Calculated properties

compound & system & functional & Mn 3d share of the orbital emptied by vertical ionization [%] & C 2p share of the orbital emptied by vertical ionization [%] & O 2p share of the orbital emptied by vertical ionization [%] & root-mean-square radius of the orbital emptied by vertical ionization [Å] \\
\hline
gaseous MnCp(CO)2(NCMe) & name: (acetonitrile)dicarbonyl(cyclopentadienyl)manganese & ωB97M-V//ωB97X-D3(BJ) & 75 & 18 & 5 & 1.5 \\